DFT results

| formula | space group | case | functional | remark | result |
|---|---|---|---|---|---|
| TiN(111), with a full layer of NH in the places of the next N | - | etch step *Ti + *NH2 + HF(g) → *Ti-F + NH3(g) (HF turning NH2 into NH3; once the site has reacted with 1 HF), 0.93 nm² cell | r2SCAN+rVV10 | - | change in zero-point energy from the adsorbed state to the transition state 0.00 eV; zero-point vibrational energy correction to the TS energy, with separated reactants as the zero of energy 0.08 eV; zero-point vibrational energy correction to the adsorption energy before reaction 0.08 eV; ZPE correction to the reaction energy (separated reactants → separated products) 0.04 eV |
| yttrium and molybdenum co-doped tetragonal-phase ZrO2 (P42/nmc), at 12.5% and 6.25% of cation sites, respectively | - | stress-free, one quasi-random Zr26Y4Mo2O64 cell | GGA-PBEsol | the same calculation in r2SCAN+rVV10 missed its lab check | energy relative to the polar orthorhombic Pca2_1 phase -27.3 meV per formula unit |
| Si(CH3)3 + OH abstraction channel of the gas-phase O + SiH(CH3)3 reaction | - | - | CCSD(T)//ωB97X-D3(BJ) | - | molar reaction enthalpy ΔrH at T = 298 K -29.5 kJ mol⁻¹ |
| gas-phase dissociative ionization e⁻ + Ti(OiPr)4 → Ti(OiPr)3 + OiPr⁺ (rearranged) + 2 e⁻ | - | - | ωB97M-V//ωB97X-D3(BJ) | not checked against measurements | reaction threshold energy from thermochemistry at 0 K 9.59 eV |
| rutile TiO2 with 4 interstitial H and 1 Ti vacancy in 16 formula units | - | lowest arrangement found, stress-free, space group Cm, the ideal rutile cell's axes a ≤ b, single domain at 0 K and fixed strain | GGA-PBEsol | the same calculation in r2SCAN+rVV10 missed its lab check; a very soft mode makes the permittivity uncertain along one axis; functionals disagree over twofold along one direction; functionals disagree on whether it's polar; the cell is polar, so this may be a frozen ferroelectric's response; undoped rutile TiO2 comes out much too soft | avg. static dielectric constant κ 469; static κ along the a axis 176; total (electronic + ionic) dielectric constant along b 176; static k value in the c direction 1060 |
| V_O–H complex with a single H in low-density a-InGaZnO4 (density 5.53 g/cm³) | - | mean over sites, Fermi level at the conduction band minimum, against ½O2 and ½H2 | HISS | a learned potential made the glass; not checked against measurements; some of its traps are shallow in r2SCAN, and may ionise in a larger cell | defect formation energy E^f[X^q] for q = -1 4.02 eV |
| zinc-blende gallium arsenide | F-43m, No. 216 | Mo in an interstitial position (Mo_i), neutral | PBEsol (partly with r2SCAN force constants) + T-matrix | not checked against measurements; from a small supercell, whose images affect the defect strongly; the force constants are rough | frequency of resonant phonon scattering 3.3 THz |
| the gas-phase ligand exchange SiH3N(CH3)2 + Al(C2H5)3 → SiH2(CH2CH3)(N(CH3)2) + AlH(C2H5)2 | - | - | PBE0-D3(BJ)//ωB97X-D3(BJ) | not checked against measurements | enthalpy of activation at 298 K (singlet pathway, from separated reactants) 28.0 kJ mol⁻¹ |
| low-cristobalite SiO2(101) (single-silanol coverage: 4.9 nm⁻²) | - | band of the antisymmetric N-C stretch of CH3 bonded to N (mixed with the rock of CH3 bonded to N; the higher in wavenumber of 2 such; one mode per cell) at the reacting site before the step O-Hf(C5H5)(NMe2)2* → O-HfH(C5H5)(NMe2)* + MeN=CH2 (earlier: HfCp(NMe2)3 binds at O-H and loses NMe2 as HNMe2), 1.6 nm² cell | GGA-PBEsol | - | ⟨d⟩ of the stretching bonds 1.445 Å |
| SiMe2(NMe2)2 adsorbed on Co(0001), with a full layer of H in fcc hollows | - | coverage 1.19 per nm², reacted: SiC6H19N2 (with H from the surface, unbound) | r2SCAN+rVV10 | not checked against measurements; other products may be lower | energy of reactive adsorption from the gas phase, negative for exothermic adsorption -0.81 eV |
| aqueous Mo-O scission with NH3 as the etching species (MoO2(OH)-OMoO2OH cluster for MoO3) | - | 3 further explicit waters, etchant at 1 mol/L, a path on which the metal first binds the new group | ωB97M-V/SMD//B3LYP-D4 | this method missed its lab check; the vibrations don't confirm a saddle; includes the metal's uptake of water; the metal may hold too few waters; forms with a further bridge, which can be much lower, were left out | Gibbs free energy change ΔG on going from the separated reactants to the second TS (Mo–O scission) at 25 °C 9.5 kJ mol⁻¹ |
| zinc-blende gallium phosphide | - | diffusion of interstitial As, path: the lowest for long-range travel, charge -1 | r²SCAN | not checked against measurements | Em 1.06 eV |